When CH2C(C)C(C)CH2O* → CH2C(C)C(C)CHO* + H* on Ru(0001) is calculated with r2SCAN+rVV10//rev-vdW-DF2 (remark: not checked against measurements), the ΔE_rxn (species adsorbed separately) is -0.37 eV.